PBEsol run on CuCoRuTi₃ [I4/mmm], +1.5% isotropic strain within the (001) plane finished: density of states within about 0.4 eV of the Fermi energy = 0.941 states/eV per atom, spin polarisation near the Fermi level = 10.21 %, largest atomic spin magnetic moment = 0.727 μB, strain-induced change in total energy = 3.450 meV atom⁻¹, average in-plane stress (σxx + σyy)/2 (tensile > 0) = 3.012 GPa